Calculated properties

Formula & Symmetry & Case & Method & Remark & Result \\
\hline
CsRbCd₂P₂ & P4mm & - & DFT-PBEsol & - & atomic volume 27.9 A^3/atom \\
IrAsTe & Pmn2₁ & +2% biaxial strain in the (100) plane, other dimensions held & DFT-HSE06 & - & calculated energy band gap 0.50 eV \\
ordered Mg₀.₂Zn₀.₈S & R3m & - & DFT (LDA) & - & E_form -0.95 eV/atom \\
KMgRhCl₆ & P312 & - & DFT-r2SCAN & doubtful & electron effective mass m* 5.00 m_e \\
In3GaN4 & Cm & - & DFT-PBEsol & - & atomic volume 14.4 A^3/atom \\
Ti₄Pt₄GeSi₃ & I4̄2m & - & DFT-HSE06 & - & calculated energy band gap 1.68 eV \\
Rb₂CaZnF₆ & Fm3̄m & - & DFT-PBEsol & - & electron effective mass m* 0.49 m_e \\
ScNbSn & P4/nmm & - & HISS+SOC & - & calculated energy band gap 0.00 eV \\
Fe₄Pd₆ZnAg & I4/mmm & - & HSEsol & - & atomic volume 14.0 A^3/atom \\
Ta₂W₃C₂N₃ & P3m1 & - & SOGGA11 & - & atomic volume 10.6 A^3/atom \\
BaPbSn2F8 & Imm2 & - & WC & - & calculated energy band gap 3.46 eV \\
Mg2TiZn6 & P6/mmm & - & DFT-r2SCAN & - & atomic volume 15.7 A^3/atom \\